Calculated properties

transition-state theory on optB88-vdW//r²SCAN+rVV10 (no better than guessing on published processes) predicts that the initial uptake of dicarbonyl(methylcyclopentadienyl)(nitrosyl)molybdenum with no inhibitor on H-passivated Si(100)-2×1 surface (one H per dimer atom) relative to amorphous SiO$_2$ with 4.1 OH groups per nm² (partial pressure of the precursor: 10 Pa) (remark: r2SCAN+rVV10 missed its lab check on sticking probabilities; first steps on ideal surfaces, not a film's selectivity; one patch of a glass that a learned potential made; the slab has a lower form; this approach missed its lab check on selectivity) has a common logarithm of the H-terminated Si to SiO$_2$ uptake-rate ratio at T = 250 °C of -3.5 and a common logarithm of the H-terminated Si to SiO$_2$ uptake-rate ratio at T = 350 °C of -2.9.